Simulation summary

When PtCo₄ [P3̄m1] is calculated with DFT (r2SCAN), the energy of formation is 0.05 eV/atom.
We ran r²SCAN+U on V₄HO₅ [C2] and found that its energy of formation is -2.08 eV/atom.